## hexagonal zirconium disulfide (space group P63mc, hexagonal), Y-on-Zr substitution (Y_Zr), 1 in 8
r²SCAN+rVV10 results
remark: doubtful
substitution energy E_sub: 0.60 eV

## tetragonal HfMoO4 (hafnium molybdenum oxide) (space group I41/amd, tetragonal), (110) surface plane, 3.5 Å film
r²SCAN+D3(BJ)-ATM results
largest on-site spin moment: 1.244 μB

## tetragonal Hf5RhSb2 (hafnium rhodium antimonide) (space group I4/mcm, tetragonal), (101) surface plane, 12.2 Å film
r2SCAN results
density of states within about 0.2 eV of the Fermi energy: 0.870 states/eV per atom

## ScTi2Ga4 (space group I4/mmm)
MS-PBEl results
density of states within about 0.4 eV of the Fermi energy: 0.757 states/eV per atom

## orthorhombic Sc2MnRh3 intermetallic (space group Cmmm, orthorhombic)
r²SCAN+rVV10 results
theoretical band-gap energy: 0.00 eV

## tetragonal Cs2GeCl5Br (space group I4mm, tetragonal)
MACE-MPA-0 (machine-learned potential) results
remark: without LO-TO splitting
highest phonon wavenumber at q = 0 (without LO–TO splitting): 290 1/cm

## rhombohedral Sc2AsO (space group R-3m, rhombohedral), Cl-on-O substitution (Cl_O), 14.3% Cl
HISS results
density of states within about 0.4 eV of the Fermi energy: 0.276 states/eV per atom

## PtNi3 (space group I4/mmm), (100) surface, 9.0 Å film
optB88-vdW results
work function Φ: 5.06 eV